{"formula": "amorphous SiO2 bearing 4.1 OH groups per square nanometer", "case": "adsorbed product of the step O-SiMe2(NMe2)* + H2O → O-SiMe2(OH)* + HNMe2 (earlier: SiMe2(NMe2)2 binds at O-H and loses NMe2 as HNMe2), surface concentration Γ = 0.69 nm⁻²", "xc": "r2SCAN on r2SCAN+rVV10 geometries", "remark": "one small patch, and a learned potential made the glass; the surface is metastable, as it has a lower form; the product may have lower forms", "ΔE_vac relative to the adsorbate-free surface [eV]": 0.03}
{"formula": "Si(100)-(2×1):H,NH2 with one of each on every dimer and all NH2 along the same edge of the row", "case": "intact adsorbed ZrCl4, surface concentration Γ = 0.85 nm⁻²", "xc": "r2SCAN on r2SCAN+rVV10 geometries", "ΔE_vac relative to the adsorbate-free surface [eV]": 1.38}
{"formula": "hydroxylated α-Al2O3(0001), with 15.3 bridging OH per nm²", "case": "intact adsorbed MoF6, coverage 0.73 per nm²", "xc": "r2SCAN on r2SCAN+rVV10 geometries", "remark": "a bond of the surface opens", "ΔE_vac relative to the adsorbate-free surface [eV]": 1.45}